DFT results

Formula & Space group & Case & Theory & Lowest optical phonon at the zone centre (negative if imaginary) [cm⁻¹] \\
\hline
TiSTe & - & atomically thin sheet, strained -1% along both in-plane axes & SevenNet-l3i5 (machine-learned potential) & 87.66 \\
GaBP2 & R3m & - & vdW-DF-C09 & 121.0 \\